Computed values

Calculations on silver indium platinum oxide (AgInPtO$_4$) in Imma with PBEsol yield a calculated largest spacing between adjacent energy levels near the Fermi level of 0.518 eV and a calculated energy of the lowest unoccupied state relative to the highest occupied state of 0.518 eV.

With vdW-DF-C09, we obtain for nickel indium oxide (Ni$_2$InO$_4$) in I4$_1$/amd a DOS near E$_F$ (about ±0.4 eV) of 0.444 states/eV per atom, an electron spin polarization in an energy window around E$_F$ of 71.80 % and a maximum atom-resolved spin moment of 1.120 Bohr magnetons.

With BEEF-vdW, we obtain for Sc7TaAg4Zn4 in C2/m (far pair) a DOS near E$_F$ (about ±0.4 eV) of 0.953 states/eV per atom.

Calculations on neutral Ru$_{\mathrm{W}}$ (next to 4 Pt, 4 Ru and 4 W) in W-Ru-Pt compound W$_3$Ru$_3$Pt$_2$ in Pmmm (32 atoms per supercell) with r²SCAN yield a DOS near E$_F$ (about ±0.4 eV) of 0.589 states/eV per atom.

Calculations on the sodium iodate (100) surface in Pnma (thickness t = 6.4 Å) with PBEsol yield a conduction band minimum below the vacuum level of 3.38 eV.

Calculations on a neutral Sr vacancy in Sr2RuAlO6 in Fm-3m (40-atom cell, from the pure elements) with PBEsol (remark: not the ground state) yield a ΔE$_f$ of 6.94 eV.

Calculations on Cu$_4$Hg$_2$Si$_2$Te$_3$S$_5$ in Pm with r²SCAN yield a calculated energy gap of 0.22 eV.

With r²SCAN, we obtain for zirconium aluminum gallium nitride (Zr$_6$AlGaN$_2$) in Amm2 a cell volume per atom of 17.3 A^3/atom.